We ran PW91 on FePd (P-6m2) and found that its computed band-gap energy is 0.00 eV.
We ran LDA on ordered Al0.25In0.75N (Cm) (biaxially strained by -1.5% in the (010) plane) and found that its strain energy is 5.475 meV/atom and its average in-plane stress (tensile positive) is -4.066 GPa.